Simulation summary

Within DFT (r2SCAN), La₂AgAl₂ in C2/m is found to have an elastic shear modulus of 21.3 GPa, a tensile modulus of 55.9 GPa, a transverse contraction ratio of 0.31, a ρ of 5.57 g/cm3, a bulk modulus of elasticity of 46.1 GPa and a universal anisotropy index (5G_V/GR + KV/KR − 6) of 1.3.

Within DFT (r2SCAN), V₄PtGa in Cmc2₁ is found to have a V 3d PDOS at EF (states/eV/V atom) of 0.79, a Pt 5d PDOS at EF (states/eV/Pt atom) of 0.27, a Ga 4s PDOS at EF (states/eV/Ga atom) of 0.029 and a Ga 4p PDOS at EF (states/eV/Ga atom) of 0.13.

CH2HgN5 in P21/c was studied in hybrid DFT (HSE06), where its calculated Eg^dir equals 4.63 eV, its calculated E_gap with SO coupling equals 4.47 eV and its calculated minimum vertical band gap in the presence of SOC equals 4.59 eV.

Within DFT (r2SCAN), LiBaLuO3 in Cmcm is found to have an E_f of -3.07 eV atom⁻¹.

Sc₈AlC₄ in I4/m was studied in DFT (r2SCAN), where its bulk resistivity times mean free path along the axis where the product is largest equals 55.1 ×10⁻¹⁶ Ω m² and its spin polarization of the current equals 10 %.

Within DFT (r2SCAN), Na₆FeS₄ in P6₃mc is found to have an electron DOS mass mde of 8.9 mₑ, an effective conduction band density of states (300 K) of 6.6e+20 cm⁻³, an energy of the next same-spin conduction band above the lowest conduction band of 0.01 eV, an energy distance to the bottom of the conduction band of opposite spin of 0.00 eV, a hole mass of 13 mₑ and a density-of-states mass md* for holes of 9.2 mₑ.

Within DFT (r2SCAN), Mg₃Ni in Pnma is found to have a Drude plasma energy ħΩ_p of 4.73 eV, a Fermi-surface rms average of vF of 5.79 ×10⁵ m/s, a ρλ of 13.7 ×10⁻¹⁶ Ω m², a lowest plasma frequency ωp of 4.09 eV, a largest principal plasma frequency of 5.07 eV and a ρλ product along the best axis of 11.9 ×10⁻¹⁶ Ω m².

Within r2SCAN+U, V4O5(PO4)2 in P1 is found to have a 11 component of the elastic stiffness tensor in Voigt notation of 169 GPa, a 12 component of the elastic stiffness tensor in Voigt notation of 75.9 GPa, a 13 component of the elastic stiffness tensor in Voigt notation of 64.4 GPa, a 22 component of the elastic stiffness tensor in Voigt notation of 225 GPa, a 23 component of the elastic stiffness tensor in Voigt notation of 69.7 GPa and a 33 component of the elastic stiffness tensor in Voigt notation of 267 GPa.

Within DFT (r2SCAN), Ta₂Co₂RuIrZn₂ in P4̄m2 is found to have a CIELAB lightness L* of 76, a CIELAB red-green coordinate a* of -2, a CIE 1976 b* coordinate of 1 and a C* (CIELAB color) of 2.

Within r2SCAN shifted to the HSE06 gap + spin-orbit coupling, Rb₂AgBiCl₆ in I4/m is found to have a static refractive index n(0) of 1.99, an ε∞ of 3.96, a refractive index at 589 nm of 2.13, a static electronic birefringence of 0.025, a birefringence (λ = 589 nm) of 0.035 and an Abbe number Vd of 7.2.

NiSnTaO₆ in P4₂nm was studied in r2SCAN+U shifted to the HSE06 gap, where its static refractive index n(0) equals 2.61, its ε∞ equals 6.82, its refractive index at 589 nm equals 2.45, its static electronic birefringence equals 0.430, its birefringence (λ = 589 nm) equals 0.588 and its direct absorption onset at α = 1 μm⁻¹ equals 1.72 eV.

C₆H₈Li₂O₄ in P1̄ was studied in r2SCAN+rVV10, where its calculated volume deformation potential of the minimum direct band gap equals -0.86 eV and its bulk modulus of elasticity equals 15.2 GPa.